## Y2NiZnO6 (space group R-3)
CHGNet 0.3.0 (machine-learned potential) results
shear modulus (Hill average): 45.54 GPa
Young's modulus (Hill average): 124.7 GPa
elastic constant C11: 235.5 GPa
elastic constant C12: 159.3 GPa
elastic constant C13: 110.3 GPa
elastic constant C33: 212.9 GPa

## GdNi2Pd2In (space group Imm2)
SevenNet-0 (machine-learned potential) results
shear modulus (Hill average): 31.20 GPa
Young's modulus (Hill average): 86.27 GPa
highest zone-centre vibration of the computed cell: 253.8 cm⁻¹
Poisson's ratio (Hill average): 0.382
longitudinal speed of sound in a polycrystal: 4.039 km/s
transverse speed of sound in a polycrystal: 1.763 km/s

## Ba-Pd-Cu compound Ba3Pd3Cu (space group No. 12)
MACE-MPA-0 (machine-learned potential) results
shear modulus (Hill average): 14.22 GPa
Young's modulus (Hill average): 36.84 GPa
Poisson's ratio (Hill average): 0.295
longitudinal speed of sound in a polycrystal: 2.761 km/s
transverse speed of sound in a polycrystal: 1.489 km/s
elastic Debye temperature: 160.4 K

## ordered MgSe0.5S0.5 (space group No. 115)
PET-OMat-S (machine-learned potential) results
shear modulus (Hill average): 17.03 GPa
Young's modulus (Hill average): 45.83 GPa
energy of mixing from MgSe and MgS in the F-43m structure: 8.057 meV/atom
Poisson's ratio (Hill average): 0.345
longitudinal speed of sound in a polycrystal: 5.214 km/s
transverse speed of sound in a polycrystal: 2.533 km/s

## LaPu2B6C3 (space group R-3m)
PET-OMat-S (machine-learned potential) results
remark: not the ground state
shear modulus (Hill average): 111.2 GPa
Young's modulus (Hill average): 262.2 GPa
elastic constant C11: 365.5 GPa
elastic constant C12: 65.88 GPa
elastic constant C13: 58.79 GPa
elastic constant C33: 188.4 GPa

## calcium gallium oxide Ca3Ga2O6 (space group No. 139)
SevenNet-0 (machine-learned potential) results
shear modulus (Hill average): 35.24 GPa
Young's modulus (Hill average): 96.64 GPa
elastic constant C11: 159.8 GPa
elastic constant C12: 153.3 GPa
elastic constant C13: 66.88 GPa
elastic constant C33: 232.7 GPa

## ZrTiGe (space group I4/mmm)
PET-OMat-S (machine-learned potential) results
shear modulus (Hill average): 59.43 GPa
Young's modulus (Hill average): 153.3 GPa
elastic constant C11: 157.1 GPa
elastic constant C12: 122.5 GPa
elastic constant C13: 70.58 GPa
elastic constant C33: 255.9 GPa

## TaFe2Pt (space group I-4m2)
EAM (force field) results
shear modulus (Hill average): 47.89 GPa
Young's modulus (Hill average): 133.9 GPa
elastic constant C11: 249.0 GPa
elastic constant C12: 228.4 GPa
elastic constant C13: 198.8 GPa
elastic constant C33: 232.4 GPa

## ordered Mo0.25W0.75SiGe (space group No. 71)
PET-OMat-S (machine-learned potential) results
shear modulus (Hill average): 138.0 GPa
Young's modulus (Hill average): 331.7 GPa
highest zone-centre vibration of the computed cell: 372.1 cm⁻¹
energy of mixing from MoSiGe and WSiGe in the Cmmm structure: 0.310 meV/atom
Poisson's ratio (Hill average): 0.202
longitudinal speed of sound in a polycrystal: 6.073 km/s

## ordered In0.5Al0.5P0.25Sb0.75 (space group No. 8)
PET-MAD-S 1.6 (machine-learned potential) results
shear modulus (Hill average): 25.08 GPa
Young's modulus (Hill average): 64.61 GPa
Poisson's ratio (Hill average): 0.288
Vickers hardness (empirical estimate): 3.787 GPa
longitudinal speed of sound in a polycrystal: 4.209 km/s
transverse speed of sound in a polycrystal: 2.296 km/s

## hafnium zirconium iridium nitride Hf2ZrIrN (space group No. 63)
PET-OMat-S (machine-learned potential) results
shear modulus (Hill average): 77.95 GPa
Young's modulus (Hill average): 203.4 GPa
Poisson's ratio (Hill average): 0.305
longitudinal speed of sound in a polycrystal: 4.609 km/s
transverse speed of sound in a polycrystal: 2.442 km/s
elastic Debye temperature: 318.4 K

## Sc-Ir-Ni-Pt compound Sc2IrNiPt2 (space group No. 12)
PET-OMat-S (machine-learned potential) results
shear modulus (Hill average): 74.63 GPa
Young's modulus (Hill average): 196.1 GPa
highest zone-centre vibration of the computed cell: 306.6 cm⁻¹
Poisson's ratio (Hill average): 0.314
longitudinal speed of sound in a polycrystal: 4.722 km/s
transverse speed of sound in a polycrystal: 2.461 km/s

## Mn5FeCo6 (space group Cmmm)
MEAM (force field) results
shear modulus (Hill average): 41.08 GPa
Young's modulus (Hill average): 114.7 GPa
Poisson's ratio (Hill average): 0.396
longitudinal speed of sound in a polycrystal: 5.352 km/s
transverse speed of sound in a polycrystal: 2.225 km/s
elastic Debye temperature: 332.9 K

## scandium manganese germanide ScMnGe (space group No. 139)
PET-OMat-S (machine-learned potential) results
shear modulus (Hill average): 55.62 GPa
Young's modulus (Hill average): 139.3 GPa
elastic constant C11: 141.1 GPa
elastic constant C12: 85.53 GPa
elastic constant C13: 56.96 GPa
elastic constant C33: 162.9 GPa

## AsNi2PYb (space group No. 42)
MACE-MPA-0 (machine-learned potential) results
shear modulus (Hill average): 52.53 GPa
Young's modulus (Hill average): 135.6 GPa
energy of mixing from YbNi2P2 and YbNi2As2 in the I4/mmm structure: 2.915 meV/atom
Poisson's ratio (Hill average): 0.291
longitudinal speed of sound in a polycrystal: 4.524 km/s
transverse speed of sound in a polycrystal: 2.458 km/s

## AsSn3Te2 (space group No. 12)
PET-OMat-S (machine-learned potential) results
shear modulus (Hill average): 21.42 GPa
Young's modulus (Hill average): 55.30 GPa
Poisson's ratio (Hill average): 0.291
longitudinal speed of sound in a polycrystal: 3.370 km/s
transverse speed of sound in a polycrystal: 1.829 km/s
elastic Debye temperature: 196.3 K

## In2Te5 (space group Cmc21)
PET-OMAD-S+D3(BJ) (machine-learned potential) results
shear modulus (Hill average): 14.85 GPa
Young's modulus (Hill average): 38.41 GPa
highest zone-centre vibration of the computed cell: 200.5 cm⁻¹
Poisson's ratio (Hill average): 0.293

## La2CuPd5Al (space group Cm)
PET-OMat-S (machine-learned potential) results
shear modulus (Hill average): 30.61 GPa
Young's modulus (Hill average): 83.23 GPa
highest zone-centre vibration of the computed cell: 341.6 cm⁻¹
Poisson's ratio (Hill average): 0.360
longitudinal speed of sound in a polycrystal: 4.005 km/s
transverse speed of sound in a polycrystal: 1.875 km/s

## Sc-Mo-Mn compound Sc2MoMn (space group No. 99)
PET-OMat-S (machine-learned potential) results
shear modulus (Hill average): 46.75 GPa
Young's modulus (Hill average): 118.0 GPa
elastic constant C11: 204.3 GPa
elastic constant C12: 30.08 GPa
elastic constant C13: 56.32 GPa
elastic constant C33: 89.86 GPa

## Nb-W-Mo compound NbW2Mo4 (space group No. 107)
PET-OMAD-S (machine-learned potential) results
shear modulus (Hill average): 94.30 GPa
Young's modulus (Hill average): 251.6 GPa
elastic constant C11: 409.9 GPa
elastic constant C12: 174.6 GPa
elastic constant C13: 174.4 GPa
elastic constant C33: 404.1 GPa

## Sc-Zr-In compound ScZr4In5 (space group No. 123)
PET-OMat-S (machine-learned potential) results
shear modulus (Hill average): 44.91 GPa
Young's modulus (Hill average): 114.7 GPa
elastic constant C11: 134.8 GPa
elastic constant C12: 51.76 GPa
elastic constant C13: 67.67 GPa
elastic constant C33: 129.9 GPa

## cubic KNbO3
PBEsol results
shear modulus (Hill average): 120.4 GPa
Young's modulus (Hill average): 298.1 GPa
elastic constant C11: 415.4 GPa
elastic constant C12: 76.63 GPa
elastic constant C44: 95.58 GPa
Poisson's ratio (Hill average): 0.238
experiment: C11 255 GPa (cubic perovskite), C12 80 GPa (cubic, high-temperature cubic phase), C44 90 GPa (cubic perovskite)

## ordered Sr2Si0.75Ge0.25O4 (space group No. 1)
SevenNet-0+D3(BJ) (machine-learned potential) results
shear modulus (Hill average): 44.28 GPa
Young's modulus (Hill average): 113.3 GPa
highest zone-centre vibration of the computed cell: 924.0 cm⁻¹
energy of mixing from Sr2SiO4 and Sr2GeO4 in the P21/c structure: 3.112 meV/atom
Poisson's ratio (Hill average): 0.280
longitudinal speed of sound in a polycrystal: 5.604 km/s

## scandium telluride Sc2Te (space group No. 12)
PET-MAD-S 1.6 (machine-learned potential) results
shear modulus (Hill average): 22.32 GPa
Young's modulus (Hill average): 57.64 GPa
Poisson's ratio (Hill average): 0.291
longitudinal speed of sound in a polycrystal: 4.078 km/s
transverse speed of sound in a polycrystal: 2.213 km/s
elastic Debye temperature: 246.8 K

## iridium palladium germanide IrPdGe2 (space group No. 31)
PET-OMAD-S (machine-learned potential) results
shear modulus (Hill average): 62.94 GPa
Young's modulus (Hill average): 167.4 GPa
Poisson's ratio (Hill average): 0.330
longitudinal speed of sound in a polycrystal: 4.570 km/s
transverse speed of sound in a polycrystal: 2.302 km/s
elastic Debye temperature: 308.1 K

## ordered Ba0.25Sr0.75PdTe (space group No. 5)
MACE-MPA-0 (machine-learned potential) results
shear modulus (Hill average): 19.66 GPa
Young's modulus (Hill average): 51.76 GPa
highest zone-centre vibration of the computed cell: 159.6 cm⁻¹
energy of mixing from BaPdTe and SrPdTe in the I41md structure: 5.040 meV/atom
Poisson's ratio (Hill average): 0.316
longitudinal speed of sound in a polycrystal: 3.379 km/s

## magnesium platinum silver oxide Mg2PtAg3O6 (space group No. 12)
MACE-MPA-0 (machine-learned potential) results
shear modulus (Hill average): 34.10 GPa
Young's modulus (Hill average): 91.17 GPa
Poisson's ratio (Hill average): 0.337
longitudinal speed of sound in a polycrystal: 4.434 km/s
transverse speed of sound in a polycrystal: 2.199 km/s
elastic Debye temperature: 312.4 K

## ordered CsAu2As0.5P0.5 (space group No. 38)
MACE-MPA-0+D3(BJ) (machine-learned potential) results
shear modulus (Hill average): 8.70 GPa
Young's modulus (Hill average): 23.24 GPa
highest zone-centre vibration of the computed cell: 344.3 cm⁻¹
energy of mixing from CsAu2P and CsAu2As in the Cmcm structure: 1.542 meV/atom
Poisson's ratio (Hill average): 0.336
longitudinal speed of sound in a polycrystal: 2.176 km/s

## Br4Cl2LuY (space group No. 5)
rev-vdW-DF2 results
shear modulus (Hill average): 5.97 GPa
Young's modulus (Hill average): 15.34 GPa
highest zone-centre vibration of the computed cell: 252.2 cm⁻¹
energy of mixing from YClBr2 and LuClBr2 in the C2/m structure: 0.078 meV/atom
Poisson's ratio (Hill average): 0.284

## Ge3Ni2SiTiV (space group No. 12)
MACE-MPA-0 (machine-learned potential) results
shear modulus (Hill average): 41.92 GPa
Young's modulus (Hill average): 115.5 GPa
highest zone-centre vibration of the computed cell: 320.4 cm⁻¹
Poisson's ratio (Hill average): 0.378
longitudinal speed of sound in a polycrystal: 5.460 km/s
transverse speed of sound in a polycrystal: 2.417 km/s

## Pd7Cu5 (space group C2/m)
MEAM (force field) results
shear modulus (Hill average): 37.71 GPa
Young's modulus (Hill average): 105.0 GPa
Poisson's ratio (Hill average): 0.393
longitudinal speed of sound in a polycrystal: 4.348 km/s
transverse speed of sound in a polycrystal: 1.828 km/s
elastic Debye temperature: 261.5 K

## InAlS2 (space group P-1)
PET-OMat-S (machine-learned potential) results
shear modulus (Hill average): 7.08 GPa
Young's modulus (Hill average): 18.35 GPa
Poisson's ratio (Hill average): 0.295
longitudinal speed of sound in a polycrystal: 2.735 km/s
transverse speed of sound in a polycrystal: 1.475 km/s
elastic Debye temperature: 164.9 K